Al2CO in R3m, no. 160
functional: HSEsol
computed band gap: 0.3 eV

O8SiSnZn4 in I-4, no. 82, -1% (110) biaxial strain
functional: GGA-PBEsol
volume: 12 Å³ per atom